YAlC in Cmcm, electrons as charge carriers / HSE06 + spin-orbit coupling / Seebeck coefficient at 600 K (doping 1e+18 per cm³): -15 μV/K / Seebeck coefficient at 600 K (doping 1e+19 per cm³): -15 μV/K / Seebeck coefficient at 600 K (doping 1e+20 per cm³): -15 μV/K / Seebeck coefficient at 600 K (doping 1e+21 per cm³): -11 μV/K
TiMo2Se4S2 in P3m1, electrons as charge carriers / HSE06 + spin-orbit coupling / Seebeck coefficient at 600 K (doping 1e+18 per cm³): -1 μV/K / Seebeck coefficient at 600 K (doping 1e+19 per cm³): -8 μV/K / Seebeck coefficient at 600 K (doping 1e+20 per cm³): -71 μV/K / Seebeck coefficient at 600 K (doping 1e+21 per cm³): -115 μV/K
As2S5 in Fdd2, electrons as charge carriers / HSE06 + spin-orbit coupling / Seebeck coefficient at 600 K (doping 1e+18 per cm³): -665 μV/K / Seebeck coefficient at 600 K (doping 1e+19 per cm³): -467 μV/K / Seebeck coefficient at 600 K (doping 1e+20 per cm³): -272 μV/K / Seebeck coefficient at 600 K (doping 1e+21 per cm³): -97 μV/K
Ba3Se2S in Immm, electrons as charge carriers / HSE06 + spin-orbit coupling / Seebeck coefficient at 600 K (doping 1e+18 per cm³): -585 μV/K / Seebeck coefficient at 600 K (doping 1e+19 per cm³): -388 μV/K / Seebeck coefficient at 600 K (doping 1e+20 per cm³): -198 μV/K / Seebeck coefficient at 600 K (doping 1e+21 per cm³): -62 μV/K
NiRhP in P4/nmm, positive charge carriers (holes) / r2SCAN + spin-orbit coupling (remark: The undoped crystal's own electrons and holes change the coefficient by 10 μV/K or more up to 10²¹ per cm³ at 300 K, up to 10²¹ at 600 K and up to 10²¹ at 900 K, and the second set's often at heavier doping and lower temperature too. Those values, of which some even have their sign reversed, hang on the overlap, and on giving electrons and holes the same relaxation time. r2SCAN can close a real gap) / Seebeck coefficient at 600 K (doping 1e+18 per cm³): -11 μV/K / Seebeck coefficient at 600 K (doping 1e+19 per cm³): -11 μV/K / Seebeck coefficient at 600 K (doping 1e+20 per cm³): -11 μV/K / Seebeck coefficient at 600 K (doping 1e+21 per cm³): -10 μV/K
Cs6OCl4 in R-3c, holes / r2SCAN + spin-orbit coupling (remark: The holes are so heavy that they may hop rather than move in bands, which the calculation assumes) / Seebeck coefficient at 600 K (doping 1e+18 per cm³): 817 μV/K / Seebeck coefficient at 600 K (doping 1e+19 per cm³): 618 μV/K / Seebeck coefficient at 600 K (doping 1e+20 per cm³): 419 μV/K / Seebeck coefficient at 600 K (doping 1e+21 per cm³): 216 μV/K
Ca3ZnO4 in Cmmm, positive charge carriers (holes) / HSE06 + spin-orbit coupling / Seebeck coefficient at 600 K (doping 1e+18 per cm³): 832 μV/K / Seebeck coefficient at 600 K (doping 1e+19 per cm³): 634 μV/K / Seebeck coefficient at 600 K (doping 1e+20 per cm³): 437 μV/K / Seebeck coefficient at 600 K (doping 1e+21 per cm³): 250 μV/K
Hg4TeS3 in Pmn2_1, electrons as charge carriers / r2SCAN + spin-orbit coupling (remark: The undoped crystal's own electrons and holes change the coefficient by 10 μV/K or more up to 10¹⁸ per cm³ at 300 K, up to 10¹⁹ at 600 K and up to 10¹⁹ at 900 K, and the second set's often at heavier doping and lower temperature too. Those values hang on the gap, and on giving electrons and holes the same relaxation time. r2SCAN usually makes a gap too narrow) / Seebeck coefficient at 600 K (doping 1e+18 per cm³): -74 μV/K / Seebeck coefficient at 600 K (doping 1e+19 per cm³): -80 μV/K